{"compound": "ordered Zn2Ga0.5Al0.5", "space_group": "F-43m", "method": "r2SCAN meta-GGA", "principal component of the electric field gradient at the zinc site [×10²¹ V/m²]": -2.92, "Zn-site field-gradient asymmetry parameter": 0.00, "modulus of the zinc nuclear quadrupole coupling e²Qq/h [MHz]": 8.62, "frequency of the uppermost Zn NQR line [MHz]": 2.58, "principal component of the electric field gradient at the gallium site [×10²¹ V/m²]": 0.00, "principal component of the electric field gradient at the aluminum site [×10²¹ V/m²]": 0.00}
{"compound": "Hf2Rh5As", "space_group": "Pbam", "method": "r2SCAN meta-GGA", "mean net atomic charge of Hf from Bader analysis [e]": 1.79, "mean net atomic charge of Rh from Bader analysis [e]": -0.69, "mean net atomic charge of As from Bader analysis [e]": -0.14}
{"compound": "KAgReCl6", "space_group": "P-31c", "method": "HSE06 hybrid DFT", "calculated smallest valence-to-conduction band separation at the same k-point [eV]": 2.92}
{"compound": "FeNi", "space_group": "I4_1/amd", "method": "r2SCAN meta-GGA", "interband imaginary permittivity ε″ at 3 eV": 16, "interband imaginary permittivity ε″ at 5 eV": 5.8}
{"compound": "WMoRh6", "space_group": "P-6m2", "method": "r2SCAN meta-GGA", "n(W 5d) per atom summed over filled states": 4.7, "W 5d-band center vs. EF (occupied states) [eV]": -3.56, "n(Mo 4d) per atom summed over filled states": 5.1, "Mo 4d-band center vs. EF (occupied states) [eV]": -3.35, "n(Rh 4d) per atom summed over filled states": 8.2, "Rh 4d-band center vs. EF (occupied states) [eV]": -3.42}
{"compound": "FeRu3O6", "space_group": "Cmmm", "method": "r2SCAN+U", "ΔHf [eV/atom]": -1.14}
{"compound": "Ba2HfS4", "space_group": "I4/mmm", "method": "r2SCAN+rVV10", "principal component of the electric field gradient at the barium site [×10²¹ V/m²]": -4.50, "Ba-site field-gradient asymmetry parameter": 0.00, "modulus of the barium nuclear quadrupole coupling e²Qq/h [MHz]": 25.7, "frequency of the uppermost Ba NQR line [MHz]": 12.8, "principal component of the electric field gradient at the hafnium site [×10²¹ V/m²]": -2.70, "Hf-site field-gradient asymmetry parameter": 0.00}
{"compound": "CuAsSe", "space_group": "Pnma", "method": "r2SCAN meta-GGA", "D(EF) [per eV per atom]": 0.089}